First-principles data

adsorbate-free Cu(100), Cl atom (bonded to 4 Cu of the surface) of reacted Si2Cl6 (split into Cl5Si2 (on Cu) and Cl (on Cu)), 0.99 nm⁻² coverage | r2SCAN+rVV10 (remark: other products may be lower) | shortest bond length Cl-Cu (to the surface) 2.44 Å | longest bond length Cl-Cu (to the surface) 2.49 Å | height above the adsorbate-free surface's top heavy atom 1.7 Å
4H-SiC [P63mc], Ga dopant on a Si site (GaSi), 4H host, defect with net charge -1 on the hexagonal silicon lattice site | PBEsol (partly with r2SCAN force constants) + T-matrix (remark: not checked against measurements; the defect's scattering is probably a little low; a charged defect's resonance can depend on the cell's size; from a small supercell, whose images affect the defect strongly) | lowest resonant phonon-scattering frequency (sharp or broad, from the scattering phase shifts) 5.8 THz